rhombohedral TlAsTe₂ (R3̄m, rhombohedral); r2SCAN+rVV10; ΔE vs. competing phases: 18 meV/atom